Simulation summary

| Compound | Symmetry | Theory | Remark | Result |
|---|---|---|---|---|
| Ti-V-Mo compound TiV₂Mo | F4̄3m | PET-MAD-S 1.6 (machine-learned potential) | - | GH 29.05 GPa; Young's modulus (Voigt–Reuss–Hill average) 81.84 GPa; elastic modulus C11 199.5 GPa; elastic modulus C12 124.2 GPa; elastic modulus C44 24.40 GPa; Poisson's ratio (Hill) 0.409 |
| europium copper gold germanide (Eu₂Cu₃AuGe₄) | C222 | SevenNet-l3i5 (machine-learned potential) | - | GH 27.14 GPa; Young's modulus (Voigt–Reuss–Hill average) 72.84 GPa; highest Γ-point phonon frequency of the simulation cell 203.1 1/cm; mixing energy relative to EuCu₂Ge₂ and EuAu₂Ge₂ in the I4/mmm structure -1.385 meV/atom; Poisson's ratio (Hill) 0.342; isotropic aggregate VP 3.618 km/s |
| barium zirconium tantalum oxide (Ba₄ZrTa₃O₁₂) | R3̄m | MACE-MPA-0 (machine-learned potential) | - | GH 33.56 GPa; Young's modulus (Voigt–Reuss–Hill average) 90.85 GPa; elastic modulus C11 159.0 GPa; elastic modulus C12 60.31 GPa; elastic modulus C13 75.78 GPa; elastic modulus C33 198.9 GPa |
| indium chloride (InCl₃) | C2/m | vdW-DF-C09 | - | GH 9.91 GPa; Young's modulus (Voigt–Reuss–Hill average) 25.35 GPa; Poisson's ratio (Hill) 0.279 |
| strontium lanthanum copper telluride (SrLaCuTe₃) | P2₁/m | PET-OMat-S (machine-learned potential) | - | GH 16.27 GPa; Young's modulus (Voigt–Reuss–Hill average) 42.14 GPa; Poisson's ratio (Hill) 0.295; isotropic aggregate VP 3.174 km/s; transverse elastic wave velocity in the polycrystal 1.712 km/s; Debye temperature ΘD from the average sound velocity 176.4 K |
| Cu11Al | P-62m | SevenNet-0 (machine-learned potential) | - | GH 40.05 GPa; Young's modulus (Voigt–Reuss–Hill average) 109.4 GPa; elastic modulus C11 187.5 GPa; elastic modulus C12 115.5 GPa; elastic modulus C13 100.4 GPa; elastic modulus C33 220.7 GPa |
| calcium copper germanide (CaCu₂Ge) | P6₃/mmc | PET-MAD-S 1.6 (machine-learned potential) | - | GH 38.14 GPa; Young's modulus (Voigt–Reuss–Hill average) 95.32 GPa; elastic modulus C11 175.4 GPa; elastic modulus C12 52.35 GPa; elastic modulus C13 15.35 GPa; elastic modulus C33 93.87 GPa |
| Ta-Pt-Ni-Cu compound TaPtNiCu | I4̄m2 | SevenNet-0 (machine-learned potential) | - | GH 33.54 GPa; Young's modulus (Voigt–Reuss–Hill average) 95.02 GPa; elastic modulus C11 208.0 GPa; elastic modulus C12 170.7 GPa; elastic modulus C13 175.8 GPa; elastic modulus C33 267.0 GPa |
| Ga5N3SeS2 | Pmm2 | PET-OMAD-S (machine-learned potential) | - | GH 58.00 GPa; Young's modulus (Voigt–Reuss–Hill average) 145.2 GPa; highest Γ-point phonon frequency of the simulation cell 609.0 1/cm; mixing energy relative to Ga₅N₃Se₃ and Ga₅N₃S₃ in the Pmm2 structure -17.41 meV/atom; Poisson's ratio (Hill) 0.252; isotropic aggregate VP 5.763 km/s |
| lanthanum aluminum oxide (La₄Al₃O₁₀) | I4/mmm | MACE-MPA-0 (machine-learned potential) | - | GH 99.58 GPa; Young's modulus (Voigt–Reuss–Hill average) 249.7 GPa; elastic modulus C11 274.1 GPa; elastic modulus C12 113.5 GPa; elastic modulus C13 120.8 GPa; elastic modulus C33 261.6 GPa |
| Ru-Ni-Ga compound RuNi₂Ga₃ | P4/mmm | MACE-MPA-0 (machine-learned potential) | - | GH 57.98 GPa; Young's modulus (Voigt–Reuss–Hill average) 155.7 GPa; elastic modulus C11 216.9 GPa; elastic modulus C12 140.8 GPa; elastic modulus C13 133.2 GPa; elastic modulus C33 237.0 GPa |
| zirconium cobalt germanide (Zr₃Co₄Ge₄) | Immm | SevenNet-0 (machine-learned potential) | - | GH 52.37 GPa; Young's modulus (Voigt–Reuss–Hill average) 140.8 GPa; highest Γ-point phonon frequency of the simulation cell 251.2 1/cm; Poisson's ratio (Hill) 0.344; isotropic aggregate VP 5.280 km/s; transverse elastic wave velocity in the polycrystal 2.573 km/s |
| PdFeOTe | P4/nmm | CHGNet 0.3.0 (machine-learned potential) | doubtful: it relaxed to a cell whose proportions differ from the given one's by over 8% | GH 17.06 GPa; Young's modulus (Voigt–Reuss–Hill average) 47.80 GPa; elastic modulus C11 117.7 GPa; elastic modulus C12 97.35 GPa; elastic modulus C13 53.25 GPa; elastic modulus C33 100.6 GPa |
| Cu₄In₄TeSe₃S₄ | P1 | PET-OMat-S+D3(BJ) (machine-learned potential) | - | GH 21.04 GPa; Young's modulus (Voigt–Reuss–Hill average) 56.58 GPa; highest Γ-point phonon frequency of the simulation cell 321.9 1/cm; mixing energy relative to CuInSeS and CuInTeS in the P1 structure 9.196 meV/atom; Poisson's ratio (Hill) 0.345; isotropic aggregate VP 4.046 km/s |
| LaZrNi2Ge2 | P-3m1 | PET-OMat-S (machine-learned potential) | - | GH 51.89 GPa; Young's modulus (Voigt–Reuss–Hill average) 133.2 GPa; elastic modulus C11 193.1 GPa; elastic modulus C12 69.72 GPa; elastic modulus C13 66.02 GPa; elastic modulus C33 143.5 GPa |
| CdZnGe₂As₄ | I4̄ | r²SCAN | - | GH 36.66 GPa; Young's modulus (Voigt–Reuss–Hill average) 92.61 GPa; elastic modulus C11 99.67 GPa; elastic modulus C12 47.47 GPa; elastic modulus C13 49.36 GPa; elastic modulus C33 94.95 GPa |
| LaYCu4O8 | I-4 | MACE-MPA-0 (machine-learned potential) | - | GH 49.40 GPa; Young's modulus (Voigt–Reuss–Hill average) 133.0 GPa; highest Γ-point phonon frequency of the simulation cell 555.3 1/cm; mixing energy relative to LaCu₂O₄ and YCu₂O₄ in the I41/a structure -1.414 meV/atom; Poisson's ratio (Hill) 0.346; isotropic aggregate VP 5.841 km/s |
| La-Ni-Ga compound LaNi₂Ga | R3̄m | SevenNet-l3i5 (machine-learned potential) | - | GH 30.10 GPa; Young's modulus (Voigt–Reuss–Hill average) 81.47 GPa; elastic modulus C11 146.1 GPa; elastic modulus C12 72.32 GPa; elastic modulus C13 64.80 GPa; elastic modulus C33 138.2 GPa |
| Sr-Pt-Ga compound SrPt₃Ga₂ | P6/mmm | r²SCAN | - | GH 68.45 GPa; Young's modulus (Voigt–Reuss–Hill average) 176.9 GPa; elastic modulus C11 226.7 GPa; elastic modulus C12 80.77 GPa; elastic modulus C13 101.3 GPa; elastic modulus C33 267.8 GPa |
| silver zinc antimonide (Ag₅ZnSb) | P4/mmm | PET-OMat-S (machine-learned potential) | - | GH 20.43 GPa; Young's modulus (Voigt–Reuss–Hill average) 55.89 GPa; elastic modulus C11 87.21 GPa; elastic modulus C12 54.08 GPa; elastic modulus C13 66.39 GPa; elastic modulus C33 91.93 GPa |
| sodium lutetium rhodium antimonide (NaLuRhSb) | Imm2 | SevenNet-0 (machine-learned potential) | - | GH 14.63 GPa; Young's modulus (Voigt–Reuss–Hill average) 41.57 GPa; Poisson's ratio (Hill) 0.421; isotropic aggregate VP 3.465 km/s; transverse elastic wave velocity in the polycrystal 1.279 km/s; Debye temperature ΘD from the average sound velocity 160.3 K |
| SnGe₅Si₅C | Cm | PET-OMat-S (machine-learned potential) | - | GH 45.02 GPa; Young's modulus (Voigt–Reuss–Hill average) 111.8 GPa; highest Γ-point phonon frequency of the simulation cell 515.2 1/cm; mixing energy relative to Sn₆Si₅C and Ge₆Si₅C in the Cm structure 38.88 meV/atom; Poisson's ratio (Hill) 0.241; estimated Vickers hardness (empirical correlation) 6.798 GPa |
| Ag3ScAl2O6 | C2/m | PBEsol+D3(BJ) | - | GH 53.94 GPa; Young's modulus (Voigt–Reuss–Hill average) 146.0 GPa; highest Γ-point phonon frequency of the simulation cell 692.1 1/cm; mixing energy relative to AgAlO₂ and AgScO₂ in the R3̄m structure 24.28 meV/atom; Poisson's ratio (Hill) 0.353; isotropic aggregate VP 6.166 km/s |
| CdZn₄S₂Te₃ | R3m | Stillinger-Weber (force field) | - | GH 31.46 GPa; Young's modulus (Voigt–Reuss–Hill average) 82.74 GPa; elastic modulus C11 130.1 GPa; elastic modulus C12 59.06 GPa; elastic modulus C13 46.30 GPa; elastic modulus C33 111.7 GPa |
| spinel CdIn₂O₄ | Fd3̄m | HSE | - | GH 51.85 GPa; Young's modulus (Voigt–Reuss–Hill average) 139.3 GPa; elastic modulus C11 193.8 GPa; elastic modulus C12 125.2 GPa; elastic modulus C44 68.45 GPa; Poisson's ratio (Hill) 0.343 |
| SrMg2F6 | P-31m | SevenNet-0 (machine-learned potential) | - | GH 28.07 GPa; Young's modulus (Voigt–Reuss–Hill average) 73.28 GPa; elastic modulus C11 106.8 GPa; elastic modulus C12 46.58 GPa; elastic modulus C13 45.93 GPa; elastic modulus C33 79.53 GPa |
| Rb3AuBr2 | Immm | HSE | - | GH 5.98 GPa; Young's modulus (Voigt–Reuss–Hill average) 15.23 GPa; Poisson's ratio (Hill) 0.273; isotropic aggregate VP 2.216 km/s; transverse elastic wave velocity in the polycrystal 1.237 km/s; Debye temperature ΘD from the average sound velocity 116.7 K |
| Pt10GeSi4 | C2/m | PET-OMat-S (machine-learned potential) | - | GH 58.93 GPa; Young's modulus (Voigt–Reuss–Hill average) 160.8 GPa; Poisson's ratio (Hill) 0.364 |
| Hf4Ti8Bi3Sb | Cm | PET-MAD-S 1.6 (machine-learned potential) | - | GH 37.90 GPa; Young's modulus (Voigt–Reuss–Hill average) 100.8 GPa; highest Γ-point phonon frequency of the simulation cell 280.7 1/cm; mixing energy relative to HfTi₂Sb and HfTi₂Bi in the Cmcm structure 2.933 meV/atom; Poisson's ratio (Hill) 0.330; isotropic aggregate VP 3.977 km/s |
| strontium ruthenium nickel silicide (SrRuNiSi₂) | I4̄m2 | MACE-MPA-0 (machine-learned potential) | - | GH 50.65 GPa; Young's modulus (Voigt–Reuss–Hill average) 122.3 GPa; elastic modulus C11 165.1 GPa; elastic modulus C12 46.66 GPa; elastic modulus C13 45.40 GPa; elastic modulus C33 72.28 GPa |
| Sr-Pd-Au compound Sr₈Pd₅Au | I4̄ | PET-MAD-S 1.6 (machine-learned potential) | - | GH 14.93 GPa; Young's modulus (Voigt–Reuss–Hill average) 39.29 GPa; elastic modulus C11 68.07 GPa; elastic modulus C12 19.55 GPa; elastic modulus C13 19.36 GPa; elastic modulus C33 67.34 GPa |
| rubidium lithium arsenide (Rb₂LiAs) | Cmcm | PET-MAD-S 1.6+D3(BJ) (machine-learned potential) | - | GH 6.28 GPa; Young's modulus (Voigt–Reuss–Hill average) 16.80 GPa; Poisson's ratio (Hill) 0.338; isotropic aggregate VP 2.837 km/s; transverse elastic wave velocity in the polycrystal 1.402 km/s; Debye temperature ΘD from the average sound velocity 146.3 K |